* nitrogen on the oxygen site with added fluorine near the interface of a-SiO2 on a-InGaZnO4, 1.3 Å into the amorphous InGaZnO4 from interface 1: r2SCAN meta-GGA (remark: one site in one model; one charge is only metastable; the glass itself may hold the carrier; includes a wider rearrangement of the stack; an unsure charge correction; its depth differs with its charge; the same calculation in HSE06 missed its lab check) trap energy ET − EV for the +2/+1 transition, with respect to the a-InGaZnO4 valence band 1.74 eV, trap energy ET − EV for the +2/-2 transition, with respect to the a-InGaZnO4 valence band 1.53 eV, trap energy ET − EV for the +1/0 transition, with respect to the a-InGaZnO4 valence band 2.10 eV
* amorphous In-Ga mixed oxide with a molar In-to-Ga ratio of 3:1, In atom (with a share of the trapped electrons; neighbours O at 2.11, 2.21, 2.23 and 2.24 Å; nearest metal In at 2.81 Å; 2.28 Å from the defect) at an O vacancy holding one H (charge -1; as H on metal; the missing O was bonded to 4 In; nearest metals In at 2.0 Å, In at 2.3 Å, In at 2.3 Å, In at 2.3 Å and In at 3.6 Å): HSE06 ΔSCF on r2SCAN geometries (remark: not checked against measurements; a learned potential made the glass; it may ionize in a larger cell; metals trap two of the electrons, and in HSE06 such forms are almost never as stable as charge +1; without the cell's charged background, about 0.2 eV higher per unit of positive charge) In 3d binding energy relative to the average for indium in the defect-free film -0.64 eV
* Ge on Ga's site with added H near the interface of Si3N4 on the polar faces of GaN, 3.2 Å into the GaN from interface 1, the Ga face, (0001), of GaN against Si3N4: HISS (remark: one site in one model; the passivant doesn't stay bonded at the defect; not checked against measurements) H binding energy Eb (free-atom reference, EF at the GaN VBM, positive = bound) 3.68 eV, E_bind(H) (isolated-atom reference, exothermic positive, EF at midgap of GaN) 1.65 eV
* W(NtBu)2(NMe2)2 adsorbed on bare TiN(111), ending in Ti, coverage 0.68 per nm², intact: r2SCAN+rVV10 (remark: partly dissociated, with a bond stretched by over 18%; may include a change of the slab's magnetic state; the slab's magnetism is unchecked; the slab's magnetism is probably much exaggerated; at best metastable, as a reacted form is lower in r2SCAN+rVV10) distortion energy of the surface on adsorption 0.61 eV, adsorbate distortion energy 9.11 eV, interaction energy between the deformed adsorbate and the deformed surface -14.50 eV, nonlocal dispersion contribution to the adsorption energy -1.66 eV
* Si(100)-(2×1), with one F on each dimer atom, etch step (*Si)2(*SiF)SiF + F2(g) → (*Si)2SiF2 + *SiF2 (F2 breaking the Si-Si dimer bond; doped with P; P in place of a subsurface Si, two bonds from the site), 1.18 nm² cell: HSE06-D3(BJ)//r2SCAN+rVV10 (remark: not checked against measurements; a state is metallic, and so sensitive to the k-mesh; for very heavy doping, and the dopant's effect is uncertain by about 0.1 eV; its electronic state is in doubt) product energy minus the sum of the isolated reactant energies -8.07 eV
* OH-terminated m-ZrO2(-111) (4.5 bridging OH nm⁻²), O atom (bonded to C and Al, and to Zr of the surface) of intact adsorbed AlMe2(OiPr), coverage 0.75 per nm²: PBEsol ΔSCF on r2SCAN+rVV10 geometries (remark: its lab check passed, but had no case like this; a bond of the surface opens) O 1s binding energy (referenced to the vacuum level of the adsorbate-free surface, calibrated to one measured line) 536.27 eV, O 1s chemical shift referenced to the substrate's own O 1s line 1.44 eV
* amorphous phase of In-Ga-Zn-O with 1:1:2 cation stoichiometry, O atom (bonded to 1 Ga and 3 Zn at 1.85 to 2.15 Å), defect-free, quenched sample 8: r2SCAN with semicore states (remark: such values missed their lab check; a learned potential made the glass) electric quadrupole coupling constant C_Q of the O-17 nucleus 2.66 MHz
* monoclinic Hf0.5Zr0.5O2 of space group P21/c doped with La at a 3.12% cation-site fraction and H at a 1.56% anion-site fraction, stress-free, one quasi-random Zr16Hf15LaO63H cell: DFT-LDA (remark: not checked against measurements) short lattice constant of the pseudocubic cell 5.086 angstrom, bpc (apc ≤ bpc ≤ cpc) 5.174 angstrom, longest pseudocubic lattice constant 5.236 angstrom
* MgO, Au_Mg defect, net spin 1 μB at charge +2 and 2 μB at charge +1: HSE06 hybrid DFT (remark: the spin is unsure; such energies were too low in their lab check) Eem for electron capture at q = +2 (vertical, if radiative) 3.57 eV, Franck-Condon photoionization energy for hole release from charge +2 2.97 eV
* amorphous In-Ga mixed oxide with a molar In-to-Ga ratio of 1:1, O atom (bonded to 1 In and 2 Ga; 3.81 Å from the defect) at interstitial H (charge -1; as H on metal; nearest metals In at 1.7 Å, Ga at 2.7 Å, In at 2.8 Å, Ga at 2.8 Å and Ga at 3.4 Å): HSE06 on r2SCAN geometries (remark: such values missed their lab check; a learned potential made the glass; usually not the lowest form at this charge) electric quadrupole coupling constant C_Q of the O-17 nucleus 5.47 MHz
* HfZrO4 (space group Pc), Pt on Hf's site, polar orthorhombic phase, Hf and Zr in alternate (001) planes, charge +1, spin 1/2, about C1 symmetry, nucleus: Hf with 7 O at 2.01 to 2.43 Å, 2.43 Å from the atom with the most spin: HSE06 hybrid DFT (remark: hardly checked against measurements for such a metal; the isotropic part lacks core polarization) Hf-177 isotropic HFCC -5.50 MHz, axial part (A∥ − A_iso)/2 of the ¹⁷⁷Hf hyperfine tensor -0.26 MHz
* elementary step Si2Cl6* → 2 SiCl3* on a CoSi2(111) slab with Si termination and 5.4 CH2CHCH2/nm² precoverage, 1.12 nm² cell: harmonic transition-state theory on RPBE//rev-vdW-DF2 (remark: the surface itself rearranges; no saddle, and the path may rise further; may be too fast, as any rise to the separated fragments isn't counted) log₁₀ of the reaction probability per gas-surface collision at 300 °C, without blocking by the layer -29.0
* F on N's site with added H near the interface of SiO2 on the polar faces of GaN, 3.2 Å into the GaN from interface 1, the Ga face, (0001), of GaN against SiO2: r2SCAN meta-GGA (remark: one site in one model; its depth differs with its charge; not checked against measurements) detachment energy of hydrogen as a free atom, with the charge state staying at +2 0.28 eV, detachment energy of hydrogen as a free atom, with the charge state staying at +1 2.79 eV
* 3C-SiC, Fe_Si defect, 3C polytype, charge +2, spin 1, about Td symmetry, nucleus: C with 4 Si at 1.87 to 1.90 Å, 3.62 Å from the atom with the most spin, mean of 12 alike: r2SCAN on HSE06 geometries (remark: may be spin-contaminated; in a test radical the isotropic part was over 25% off the all-electron value) isotropic ¹³C hyperfine coupling constant 0.47 MHz, ¹³C anisotropic hyperfine parameter b (A∥ = a + 2b) 0.65 MHz
* perovskite (BaTiO3)_8 containing 6 Ba-site Ca and 6 Ti-site Zr, one quasi-random cell, stress-free, space group Cc, pseudocubic axes a ≤ b ≤ c: PBEsol on r2SCAN+rVV10 geometries (remark: not checked against measurements) avg. Zr Born effective charge (BEC, aa component) 5.93 e, average Born dynamical charge of Zr along b 5.93 e, mean Zr Born charge Z* parallel to the c axis 5.87 e, avg. Ti Born effective charge (BEC, aa component) 5.75 e, average Born dynamical charge of Ti along b 5.75 e, mean Ti Born charge Z* parallel to the c axis 5.15 e
* amorphous silicon oxycarbide with 9% C and no H (modelled as Si42C10O64), reaction Si-C + HBr → Si-Br + H-C of one molecule with one Si-C bond, at one 1.97 Å bond picked for a low transition state, with the attacked Si bonded to 2 O and 2 C, and the leaving C to 4 Si at angles of 84°, 104° and 129° to the bond: r2SCAN+rVV10 (remark: barely checked against measurements; the glass is a bond-switching model; probably about 0.2 eV too low, to judge by coupled cluster on molecules) energy of the transition state with respect to the separated reactants (free molecule and glass) 1.09 eV, activation energy relative to the molecule's lowest-energy state next to the bond 1.36 eV